When zinc-blende mercury selenide (+1.5% biaxial strain in the (001) plane) is calculated with Stillinger-Weber (force field), the lowest optical phonon at the zone centre (negative if imaginary) is 213.1 cm⁻¹. We ran PET-MAD-S 1.6 (machine-learned potential) on Au2ZnGeS4 (space group I-42m) and found that its lowest optical phonon at the zone centre (negative if imaginary) is -56.96 cm⁻¹. When tetragonal Cr2Tl (space group I4/mmm, #139) (+1.5% biaxial strain in the (001) plane) is calculated with PET-MAD-S 1.6 (machine-learned potential), the lowest optical phonon at the zone centre (negative if imaginary) is 83.28 cm⁻¹. We ran PBE on hexagonal tungsten disilicide (+2.4% biaxial strain in the (0001) plane, other dimensions held) and found that its lowest optical phonon at the zone centre (negative if imaginary) is 132.8 cm⁻¹. When ZnHgS2 (space group P-4m2) (+1.5% uniaxial strain along [100]) is calculated with PBE, the lowest optical phonon at the zone centre (negative if imaginary) is 32.42 cm⁻¹. We ran SevenNet-l3i5 (machine-learned potential) on cubic Ba2TiSnO6 (space group Fm-3m, #225) (on the lattice of Ba2ZrSnO6) and found that its lowest optical phonon at the zone centre (negative if imaginary) is 97.76 cm⁻¹. We ran Stillinger-Weber (force field) on a sheet of MoWTe4 (+1.5% biaxial strain in its plane) and found that its lowest optical phonon at the zone centre (negative if imaginary) is 87.44 cm⁻¹. When wurtzite gallium antimonide (space group P6_3mc, #186) (-1.2% uniaxial strain along [11-20]) is calculated with SevenNet-l3i5 (machine-learned potential), the lowest optical phonon at the zone centre (negative if imaginary) is 42.57 cm⁻¹.